DFT results

Na₂Mg₂CS (P4mm)
functional: PW91
harmonic mean of the directional hole effective masses: 0.960 m_e

SrMgOS (R3m)
functional: PBEsol
harmonic mean of the directional hole effective masses: 0.613 m_e